formula  theory  real part of the dielectric function at 633 nm  imaginary part of the dielectric function at 633 nm
hexagonal Laves phase Cr2Ta  r2SCAN  12  40